Computed values

compound & space group & case & observed & method & remark & result \\
\hline
Al4AsSbBi2 & P2/m & at 1.5 GPa & - & PBEsol & - & longest Al bond length in the first coordination shell 3.022 Å; volume change -2.196 % \\
cubic intermetallic TaMn4Ru & F-43m, no. 216 & -1% (111) biaxial strain & - & PBEsol & without LO-TO splitting & highest-frequency Γ mode without LO–TO splitting 325 cm^-1 \\
monoclinic Pd2B (palladium boride) & C2/m, no. 12 & - & - & PBEsol & - & lowest Γ-point phonon frequency excluding acoustic modes (imaginary reported as negative) 103.4 cm^-1 \\
trigonal intermetallic NbVW & P-3m1, no. 164 & - & - & PBEsol & - & lowest Γ-point phonon frequency excluding acoustic modes (imaginary reported as negative) 136.2 cm^-1 \\
orthorhombic intermetallic Mo3Ni & Cmmm, no. 65 & - & - & HSE06 & - & D(E) averaged from about 0.2 eV below to about 0.2 eV above E_F 0.636 states/eV per atom; average electron speed at the Fermi level 5.722 10⁵ m/s \\
Be2Cd2ZnHgS6 & Cm & - & - & HSE06 & - & formation energy per atom -0.74 eV per atom \\
SrO & F-43m & on the lattice of BaO & unstrained SrO (Fm-3m): electronic permittivity 3.31 (square of refractive index, labelled sodium D line), refractive index 1.87 (at 589.3 nm, 293 K) & LDA & - & mean electronic dielectric constant ε_∞ 3.382; zero-frequency electronic refractive index (directional average) 1.839; double refraction (n_e − n_o) 0.000 \\
Ti2HgIBr3 & Cm & - & - & HSE06 & doubtful: it includes the strain energy of another functional's geometry & alloy formation enthalpy from the C2/m parent compounds Ti2HgBr4 and Ti2HgI4 6.208 meV/atom \\
orthorhombic intermetallic Pd4Au & Immm, no. 71 & - & - & PET-OMAD-S (machine-learned potential) & without LO-TO splitting & highest-frequency Γ mode without LO–TO splitting 208 cm^-1 \\
wurtzite zinc telluride & - & +1.5% axial strain in the [0001] direction & - & LDA & - & strain energy per atom 1.605 meV/atom; stress along the uniaxial loading direction (positive for tension) 1.456 GPa \\
tetragonal intermetallic TaZnAl2 & P4/mmm, no. 123 & - & - & PBEsol & - & bulk modulus K 137 GPa \\
Li2CdSiS2Te2 & Fmm2 & - & - & LDA & doubtful & m_e* 0.21 m0 \\
monoclinic SrScTe3 (strontium scandium telluride) & C2/m, no. 12 & - & - & PET-OMat-S (machine-learned potential) & - & Debye temperature Θ_D from the average sound velocity 175.6 K \\
trigonal S5TeV2Zr & P3m1, no. 156 & - & - & LDA & - & D(E) averaged from about 0.2 eV below to about 0.2 eV above E_F 0.684 states/eV per atom; spin polarisation in the vicinity of the Fermi level -31.11 %; largest local magnetic moment (spin contribution) 0.644 Bohr magnetons \\
chalcopyrite MgSiN2 & I-42d & at 5 GPa & - & LDA & - & mean atomic volume 10.2 Å³/atom \\
orthorhombic ordered In0.25Ga0.5Al0.25Sb0.75As0.25 & Amm2, no. 38 & - & - & PET-MAD-S 1.6 (machine-learned potential) & - & polycrystalline longitudinal sound velocity 4.076 km s⁻¹; transverse wave speed c_T in a polycrystalline solid 2.284 km s⁻¹; Debye temperature Θ_D from the average sound velocity 246.5 K \\